First-principles data

r²SCAN+rVV10 gives BaPbTe2(100) [#141] a γ_surf of 0.32 J m-2.
r²SCAN+D4 predicts that Hf2TaSe6 [P-31m] has a total magnetic moment per atom of 0.00 μ_B/atom.